According to r²SCAN+rVV10, Ag2Y2Te3S (space group #8) has a computed VBM–CBM gap of 0.80 eV.
According to r2SCAN, Ca2AgAu7 (space group P-4m2) has a V_zz at the Ca nucleus of 2.57 ×10²¹ V/m², an asymmetry parameter η of the Ca EFG tensor of 0.07, a magnitude of e²qQ/h at the Ca site of 2.54 MHz, a position of the highest-frequency peak in the calcium NQR spectrum of 0.544 MHz, a V_zz at the Ag nucleus of 5.92 ×10²¹ V/m² and an asymmetry parameter η of the Ag EFG tensor of 0.00.
At the r²SCAN+rVV10 level, Mg2GeBr6 (space group #162) shows an elastic shear modulus of 11.4 GPa, an E-modulus of 28.8 GPa, a Poisson's ratio ν of 0.27, a ρ of 4.03 g/cm³, a B of 18.3 GPa and a universal anisotropy index (5G_V/G_R + K_V/K_R − 6) of 2.7.
At the r²SCAN+rVV10 level, the 119Sn nuclear gamma resonance (NGR) spectrum of SnPb3Ca2Te6 (space group #12) shows an isomeric shift of Sn referred to CaSnO3 or SnO2 of 3.61 mm/s, a quadrupolar splitting for Sn of -0.08 mm/s, a V_zz at the Sn nucleus of 0.94 ×10²¹ V/m² and an asymmetry parameter η of the Sn EFG tensor of 0.21.